Cd1 Sn3 Te4(1 1 0) surface [P4/mmm], film 9.3 angstroms in thickness by MACE-MPA-0 (machine-learned potential) => surface energy 0.2 J/m2